Computed values

Q: What does GGA-PBE give for Au2CuPdIn3Sn (Pmm2) (1 + 1 superlattice)?
A: The average nearest-neighbor distance around Pd (CN = 9) is 2.819 angstrom.